crystal; space group; system; functional; remark; result
amorphous oxide with a metal composition of In:Ga:Zn = 2:3:1; -; "O atom (bonded to 3 In and 1 Zn; 2.88 Å from the defect) at an O vacancy holding two H (charge 0; as two H on metals; the missing O was bonded to 1 In and 2 Ga; nearest metals Ga at 1.8 Å, In at 2.1 Å, Ga at 2.5 Å, Zn at 3.3 Å and Ga at 3.4 Å)"; HSE06 on r2SCAN geometries; "such values missed their lab check; a learned potential made the glass"; ¹⁷O quadrupolar coupling constant C_Q 1.77 MHz
alpha-quartz SiO2; #154; N–Ga complex (N_O–Ga_Si), charge +1, spin 1/2, about C1 symmetry, nucleus: N with 1 O at 1.33 Å, 1 Si at 1.82 Å and 1 Ga at 1.95 Å, part of the defect and with the most spin; DD-PBE0 on HSE06 geometries; -; "¹⁴N Fermi contact hyperfine constant 48.0 MHz; dipolar hyperfine coupling T of ¹⁴N (A∥ = A_iso + 2T) 37.2 MHz; ¹⁴N NQCC 4.80 MHz; net unpaired spin inside the atomic Voronoi polyhedron 0.705 electrons"
freestanding (011)-oriented monoclinic ZrO2 (P21/c) thin film with a thickness of 8 cation layers; -; after in-plane lattice relaxation, areas referred to the as-cut slab, bare surfaces; r2SCAN+rVV10; not checked against measurements; "E_surf (mean of both faces) 1.8 J/m2; excess energy over the monoclinic bulk crystal (space group P21/c) 526.1 meV per cation; magnitude of the vacuum-level offset between the two faces 0.00 eV"
the third intermediate in the aqueous cleavage of the Ge-O bond of Ge(OH)3-OGeH3 (a cluster model of GeO2) by H2O2 (keeping its O-O bond); -; "3 further explicit waters, etchant at 1 mol/L, associative path; at this point: adduct"; B3LYP-D4/C-PCM; -; r(Ge–O_leaving) 1.982 Å
a single Pd adatom on Ag(111); -; -; transition-state theory on RPBE with r2SCAN+rVV10's prefactor; "the same calculation in r2SCAN+rVV10 missed its lab check on barriers; only a scale, as the barrier is under 3 kT"; "Γ_hop per path in the easiest direction at 25 °C 3.3e+11 s⁻¹; Γ_hop per path in the easiest direction at 100 °C 4.7e+11 s⁻¹; Γ_hop per path in the easiest direction at 250 °C 7.1e+11 s⁻¹; Γ_hop per path in the easiest direction at 400 °C 8.8e+11 s⁻¹"
N substituting for O in amorphous HfO2 sandwiched between W(110) electrodes; -; d = 1.1 Å from the electrode's outermost plane, interface 1, 1 Hf + 3 W coordination, 8.8×10¹³ cm^-2; r2SCAN; one site in one model; "defect-induced gain in Bader electrons of the electrode -0.27; shortest bond length of the N atom, to W 2.04 Å; Bader effective charge of the N atom (negative = electrons gained) -1.63 e"
gas-phase reaction Co(acac)2 → Co(acac) + acac; -; acac: acetylacetonato; a collision-limit estimate on r2SCAN-D4//PBE0-D3(BJ); not checked against measurements; "upper limit of log10 k∞ (k∞ in s⁻¹) at 200 °C -27.0; upper limit of log10 k∞ (k∞ in s⁻¹) at 300 °C -18.6; upper limit of log10 k∞ (k∞ in s⁻¹) at 400 °C -12.8"
cyclo-CCCH(O)CHCHCH adsorption structure on Mo(110); -; -; rev-vdW-DF2; -; "smallest bond length between O of the adsorbate and Mo of the surface 2.10 Å; smallest bond length between C of the adsorbate and Mo of the surface 2.12 Å; O–C bond distance in the adsorbate 1.45 Å; maximum C-C bond length within the adsorbate 1.54 Å"